Calculated properties

| formula | space group | case | functional | remark | result |
|---|---|---|---|---|---|
| cubic scandium trialuminide | Pm-3m, no. 221 | C atoms dispersed at random in the lattice interstices, 12.0 defects per 100 lattice sites | DFT-PBEsol | - | root-mean-square displacement of the atoms from their lattice sites 0.10 Å; largest principal strain against the perfect crystal at equal volume (in any cell, uncertain by up to 2 points) 0.7 %; mean number of Al neighbors of an interstitial 4; mean number of Sc neighbors of an interstitial 2 |
| w-CoO(0001) with a bridging OH density of 5.7 × 10¹⁴ cm⁻² (Co native oxide model) | - | tetrakis(dimethylamido)hafnium adsorbed on a full inhibitor layer of acetic acid (bound by AcOH + OH* → C2H3O2* + H2O; 5.7 per nm²), less one molecule per cell,, 1.40 nm² periodic slab, gas held at 10 Pa | transition-state theory on HSE06-D3(BJ)//r2SCAN+rVV10 | not checked against measurements; with estimated vibrations | log10 of the equilibrium fractional coverage by the intact molecule, ignoring reactions (250 °C) -8.0 |
| SiF3CH2CH3···Zn(C2H5)F product complex formed by gas-phase ligand exchange between SiF4 and Zn(C2H5)2 | - | 2S+1 = 1 | ωB97M-V//ωB97X-D3(BJ) | not checked against measurements | enthalpy at 298 K relative to the separated reactants -21.0 kJ/mol |
| the gas-phase dissociation RhOI2 → RhI2 + O | - | - | PBE0-D3(BJ)//ωB97X-D3(BJ) | not checked against measurements; a ground state's spin is unsure | bond dissociation energy at 0 K 3.53 eV |
| F_i in a-In-Ga-Zn-O (In:Ga:Zn = 1:1:4) | - | site mean, EF set to the CBM, μ = ½E(F2) | DFT-HSE06 | a learned potential made the glass; not checked against measurements | formation energy (charge -1) -3.10 eV |
| bond scission of adsorbed RuCl2(CO)3 that gives RuCl2(CO)2* and CO* on the Al-terminated (100) surface of RuAl | - | - | RPBE//rev-vdW-DF2 | it probably has a faster way to split | activation barrier from the adsorbed reactant 1.06 eV; energy of the transition state relative to the gas-phase reactant -2.18 eV |
| gas-phase dissociative electron attachment e⁻ + CH2=C=CH2 → CH2C≡CH + H⁻ | - | parent molecule: allene | r2SCAN-D4//ωB97X-D3(BJ) | not checked against measurements | thermochemical threshold energy at 0 K 3.00 eV |
| the reaction CH3CH* → CH3* + CH* on Si-terminated PtSi(011) (axes b < a < c) | - | - | harmonic transition-state theory on r2SCAN+rVV10//rev-vdW-DF2 | the same calculation in rev-vdW-DF2 missed its lab check on barriers; the surface itself rearranges | log10 of the backward rate constant in s⁻¹ (300 °C, per site at unit coverages) -9.2 |
| free-standing HfO2 slab (parent phase: polar orthorhombic Pca21, orientation: (100), cation layers: 6) | - | P ∥ c, 3 H2O(ads) per face, 25 Å² cell | one-shot HSE06 on r2SCAN+rVV10 orbitals and geometries | the same calculation in r2SCAN+rVV10 missed its lab check | surface energy (mean of both faces, relative to the crystal and free H2O at 0 K) -0.33 J/m2; energy change from the bare film (per H2O taken up, negative if favorable) -0.976 eV |
| cubic silicon | Fd-3m, no. 227 | C dopant on the Si lattice site at the Shockley partial with 30° between its line and Burgers vector, Burgers vector 1/6⟨112⟩, line along ⟨110⟩, glide plane (111), core structure: glide set, with its core atoms paired along the line, one defect per 15.4 Å of line | DFT-r2SCAN | this method missed its lab check | binding energy to the dislocation (positive if they attract, Fermi level 0.14 eV above the valence band) 0.64 eV; binding energy to the dislocation (positive if they attract, Fermi level 0.73 eV above the valence band) 0.64 eV |
| an isolated pair of neutral Sc and Y atoms | - | lowest electronic state found, head-on collision, by centre-of-mass energy | scalar-relativistic CCSD(T) | not checked against measurements | distance of closest approach (at 1 eV) 2.067 Å; distance of closest approach (at 3 eV) 1.875 Å; distance of closest approach (at 10 eV) 1.631 Å; distance of closest approach (at 30 eV) 1.364 Å; distance of closest approach (at 100 eV) 1.066 Å; distance of closest approach (at 300 eV) 0.815 Å |
| Si0.5Ge0.5(100)-(2×1) surface, each dimer atom capped by one F | - | etch step (*Si)2(*SiF)GeF + HF(g) → (*Si)2GeF2 + *SiHF (HF breaking the Ge-Si dimer bond), reactant-state bonds at one Ge centre: r(Ge–F) = 1.74 Å, r(Ge–Si) = 2.40/2.41/2.46 Å, cell area = 1.22 nm² | RPBE//r2SCAN+rVV10 | r2SCAN+rVV10 missed its lab check on barriers; one random arrangement of the alloy | activation barrier (from the adsorbed state) 1.45 eV; transition-state energy (relative to the separated reactants) 1.45 eV; reverse barrier 1.62 eV |